| formula | symmetry | case | theory | remark | result |
|---|---|---|---|---|---|
| trigonal Hg3Ga3Te2SeI3 | P31m | - | optB88-vdW | - | volume 33.0 Å³ per atom |
| monoclinic Pt3PdSi2 (platinum palladium silicide) | Cm | - | PET-OMat-S (machine-learned potential) | doubtful | formation energy -0.70 eV per atom |
| monoclinic InAlTe3 (indium aluminum telluride) | C2/m | - | LDA | doubtful: it includes the strain energy of another functional's geometry | formation energy -0.24 eV per atom |
| orthorhombic BaCaPt2O6 (barium calcium platinum oxide) | Amm2 | - | r²SCAN+D3(BJ)-ATM | - | mean electronic relative permittivity 7.068; long-wavelength refractive index (mean over directions) 2.659 |
| TiRhPdAg | Pmmm | on the lattice of ZrRhPdAg | PET-MAD-S 1.6 (machine-learned potential) | - | lowest optical phonon at the zone centre (negative if imaginary) -66.78 cm⁻¹ |
| tetragonal HfPtAuCu intermetallic | I-4m2 | - | PET-MAD-S 1.6 (machine-learned potential) | without LO-TO splitting | highest zone-center phonon frequency 158 cm⁻¹ |
| Al3As2P | P3m1 | - | WC | - | calculated smallest direct gap 2.112 eV |
| SbAlF6 | R-3 | - | PET-OMat-S (machine-learned potential) | - | bulk modulus 18 GPa |